DFT results

Compound  Case  Functional  Remark  Electromechanical coupling coefficient k_t² [%]
wurtzite-structure GaN with 33.3% of its cation sites occupied by In  (0001) film at +1% biaxial strain, one quasi-random Ga32In16N48 cell  DFT (PBEsol)  not checked against measurements  3.1